| compound | space group | case | functional | remark | result |
|---|---|---|---|---|---|
| intermediate in the aqueous oxidation of the Si-Si bond of SiHF-Si on an edge of a ten-atom cage cut from silicon and capped with H, as on a (100) face (a cluster model of silicon) by HO2⁻ | - | 3 further explicit waters, etchant at 1 mol/L, multistep oxidation; at this point: adduct | B3LYP-D4/C-PCM | - | Si-Si distance (bond to the leaving group) 2.355 Å; Si-O distance (new bond) 1.859 Å; angle between the new bond and the bond to the leaving group 95 degrees |
| HfO₂/SiO₂ bilayer on (001) silicon | - | interstitial H (charge +1; 0.7 Å into the Si from the Si/SiO2 interface at the channel's upper face; nearest its centre are H at 0.0 Å, Si at 1.6 Å and Si at 1.7 Å) in a stack | PBEsol on HSE06 geometries | atoms' shifts narrowly missed their lab check; one small model of the interface | initial-state Si 2p binding-energy shift caused by the defect (one atom 1.6 Å from the defect's centre) 0.83 eV; initial-state Si 2p binding-energy shift caused by the defect (one atom 1.7 Å from the defect's centre) 1.01 eV; initial-state O 1s binding-energy shift caused by the defect (one atom 2.5 Å from the defect's centre) 0.69 eV; initial-state O 1s binding-energy shift caused by the defect (one atom 2.6 Å from the defect's centre) 0.64 eV; initial-state Si 2p binding-energy shift caused by the defect (one atom 3.1 Å from the defect's centre) 0.33 eV; initial-state Si 2p binding-energy shift caused by the defect (one atom 3.2 Å from the defect's centre, the lower in value of 2 sorts there) 0.39 eV |
| slab model of the monoclinic Hf₀.₅Zr₀.₅O₂ (111) surface (P21/c, free-standing, 5 cation layers) | - | alternating Hf and Zr planes, 1 HF adsorbed per 49 Å² cell on each surface | one-shot HSE06 on r2SCAN+rVV10 orbitals and geometries | not checked against measurements; sensitive to the arrangement of H | change in ionisation energy from the bare film (from the bulk band edge, mean of both faces) 0.41 eV |
| 4H-SiC | P6₃mc | O-O pair (Oᵢ–Oᵢ), 4H polytype, charge +1, spin 1/2, about Cs symmetry, nucleus: Si with 1 O at 1.71 Å and 3 C at 1.84 to 1.86 Å, 2.53 Å from the atom with the most spin | hybrid DFT (HSE06) | this charge is never the stable one; the isotropic part lacks core polarization | principal ²⁹Si hyperfine value (smallest in size) -29.1 MHz; principal ²⁹Si hyperfine value (middle in size) -29.7 MHz; principal ²⁹Si hyperfine value (largest in size) -32.1 MHz |
| Mg-doped InP (F-43m, 6.1×10²⁰ cm⁻³, 3.12% of In sites substituted) | - | neutral dopants in a periodic supercell, lattice constants fixed at the undoped r2SCAN+rVV10 values, without SOC | DFT (r2SCAN) | not checked against measurements | Fermi level below the valence band edge (undoped host with as many holes in jellium) 0.175 eV |
| a-InZnO (In:Zn = 5:1) | - | O atom (bonded to 3 In; 2.98 Å from the defect) at an O vacancy holding one H (charge -1; as H on metal; the missing O was bonded to 3 In; nearest metals In at 1.9 Å, In at 2.0 Å, In at 2.4 Å, In at 2.7 Å and Zn at 4.0 Å) | LAK on r2SCAN geometries | such values missed their lab check; a learned potential made the glass; the structure isn't a minimum in HSE06; it may ionize in a larger cell; metals trap two of the electrons, and in HSE06 such forms are almost never as stable as charge +1; the sign means little, as η is near 1 | quadrupole coupling C_Q of ¹⁷O -3.93 MHz |
| the gas-phase dissociative ionization e⁻ + BH2(PH3) → BH2 + PH3⁺ + 2 e⁻ | - | - | B2GP-PLYP-D3(BJ)//ωB97X-D3(BJ) | not checked against measurements | thermochemical threshold energy at 0 K 11.15 eV |
| fluorite-type CoSi₂ | - | Ir atom occupying a Co lattice site | DFT (r2SCAN) | not checked against measurements | isotropic principal value of the elastic dipole (positive if it expands the crystal) 9.9 eV |
| the reaction CH2C* + O* → CHC* + OH* on Rh(111) | - | - | rev-vdW-DF2 | not checked against measurements | reaction energy (each species adsorbed separately) 0.62 eV |
| slab model of the orthorhombic Pca21 ZrO₂ (011) surface (free-standing, 8 cation layers) | - | polar direction c, strained +1.5% along both in-plane directions, compensating ions added per 39 Å² cell: 1 OH⁻ on the positive side, 1 H⁺ on the negative side | HSE06 on r2SCAN+rVV10 geometries | this method missed its lab check; sensitive to the arrangement of H; the k-mesh can miss a band edge | ionisation energy (from the bulk band edge, polarization's positive face) 8.15 eV; ionisation energy (from the bulk band edge, polarization's negative face) 6.57 eV |
| LuNi2Si2 | I4/mmm | - | PBEsol + Boltzmann transport | the same calculation in r2SCAN missed its lab check | phonon-limited resistivity at 373 K (along a) 25.3 μΩ cm; phonon-limited resistivity at 373 K (along c) 14.2 μΩ cm; phonon-limited resistivity at 373 K (averaged over directions) 20.1 μΩ cm |
| amorphous InGaZnO4 of low density (5.53 g/cm³) | - | O atom (neighbours Zn at 1.85 Å (which has 4 O), In at 2.11 Å (4 O), In at 2.15 Å (6 O); 2.87 Å from the defect) at an O vacancy (charge +1; the missing O was bonded to 2 In and 1 Ga; nearest metals In at 1.9 Å, In at 2.2 Å, Ga at 2.9 Å, Ga at 3.2 Å and Zn at 3.2 Å) | LAK on r2SCAN geometries | not checked against measurements; a learned potential made the glass; this form is never the stable one in HSE06 | isotropic ¹⁷O hyperfine coupling -59.5 MHz; principal ¹⁷O hyperfine value (smallest in size) -47.7 MHz; principal ¹⁷O hyperfine value (middle in size) -48.0 MHz; principal ¹⁷O hyperfine value (largest in size) -82.8 MHz |
| CH₃C(O)NC(ads) → CH₂C(O)NC(ads) + H(ads) on the Ni(111) surface | - | - | harmonic transition-state theory on RPBE//rev-vdW-DF2 | - | log10 of the forward rate constant in s⁻¹ (200 °C) -6.3; log10 of the forward rate constant in s⁻¹ (300 °C) -3.1; log10 of the forward rate constant in s⁻¹ (400 °C) -0.8; log10 of the backward rate constant in s⁻¹ (300 °C, per site at unit coverages) 7.9 |
| cubic AlAs | F4̄3m | γ-line for a rigid shift of 1/6[112̄] on the (111) plane, glide set, p-type, free carriers 2×10²⁰ /cm³ | DFT (r2SCAN) | - | slip vector length 2.318 Å |
| fragmentation of a C6 chain adsorbed on Ru(101̄5) into 2 surface-bound CCC species | - | chain-C6: a chain of bare carbon atoms | r2SCAN+rVV10//rev-vdW-DF2 | the same calculation in rev-vdW-DF2 missed its lab check | activation barrier from the adsorbed reactant 1.24 eV |
| gas-phase DEA reaction WO₂I₂ + e⁻ → WOI₂ + O⁻ | - | - | CCSD(T)//ωB97X-D3(BJ) | not checked against measurements; some of this molecule's thresholds have a large triples correction | thermochemical threshold energy at 0 K 5.63 eV |
| gas-phase reaction TaCl(OiPr)4 → TaCl(OiPr)3 + OiPr | - | - | a collision-limit estimate on r2SCAN-D4//PBE0-D3(BJ) | not checked against measurements | log10 of an upper bound on the high-pressure rate constant in s⁻¹ (200 °C) -26.6; log10 of an upper bound on the high-pressure rate constant in s⁻¹ (300 °C) -18.4; log10 of an upper bound on the high-pressure rate constant in s⁻¹ (400 °C) -12.6 |
| SiOCH model surface of methylated a-SiO₂ (2.8 Si-CH₃/nm², 1.4 OH/nm²) | - | reaction O-H* + benzaldehyde → O-(benzaldehyde·H)*, 1.45 nm² surface unit cell, gas-phase pressure of 10 Pa | transition-state theory on optB88-vdW//r2SCAN+rVV10 | r2SCAN+rVV10 missed its lab check on sticking probabilities; a lower, reacted state exists; one patch of a glass that a learned potential made; the slab may have a lower form | Arrhenius activation energy of the reaction from the adsorbed state (250 °C) 1.47 eV; log10 of the rate constant of the reaction from the adsorbed state in s⁻¹ (250 °C) -2.0; log10 of the reverse rate constant in s⁻¹ (250 °C) 2.8; log10 of the forward rate per site in s⁻¹, ignoring the reverse reaction (250 °C) -6.6 |
| NiSi | Pnma | interstitial F | DFT (r2SCAN) | not checked against measurements; a host atom left its site as it relaxed | formation energy relative to that of F's most stable site (extreme Ni-rich limit, where a native defect costs no energy) 1.85 eV; formation energy relative to that of F's most stable site (extreme Si-rich limit, where a native defect costs no energy) 1.73 eV; formation energy relative to that of F's most stable site (chemical potentials midway between their two extremes) 0.80 eV |
| Al,V-codoped polar orthorhombic HfO₂ (Pca2₁) with 3.12% Al and 3.12% V on the cation sites | - | σ = 0, single SQS configuration, Hf₃₀AlVO₆₄ | hybrid DFT (HSE06) | not checked against measurements | Hill bulk modulus 185 GPa; Hill shear modulus 99 GPa |
| (La, Y)-codoped Hf₀.₅Zr₀.₅O₂ in the antipolar Pbca structure (6.25% and 6.25% cation substitution, respectively, with compensating vacancies at 3.12% of O sites) | - | σ = 0, single SQS configuration, Hf₁₄Zr₁₄La₂Y₂O₆₂ | r2SCAN+rVV10 | - | mean Bader charge of La 2.15 e; mean Bader charge of Hf 2.72 e; mean Bader charge of Zr 2.68 e; mean Bader charge of Y 2.25 e; mean Bader charge of O -1.36 e |
| clean α-Al₂O₃(0001) | - | C atom (bonded to 3 H and Ga, and to Al of the surface) of intact adsorbed GaMe3, surface concentration Γ = 0.73 nm⁻² | r2SCAN+rVV10 | at best metastable, as a reacted form is lower | shortest bond length C-H 1.09 Å; longest bond length C-H 1.10 Å; bond length C-Ga 2.20 Å; bond length C-Al (to the surface) 2.10 Å; height above the adsorbate-free surface's top heavy atom 2.5 Å |
| NH₃ adsorption complex on clean Ta(110) | - | coverage 0.81 × 10¹⁴ cm⁻², molecular state | vdW-DF2 | - | shortest bond from adsorbate N to surface Ta 2.39 Å |
| one tin atom on an unsupported 1T-ZrS₂ monolayer with two sulfur vacancies, one on each side, at the closest possible distance | - | as adsorbed | r2SCAN+rVV10 | the spin state depends on the k-mesh | Hirshfeld moment of Sn 0.01 μB; net spin moment 4 μB |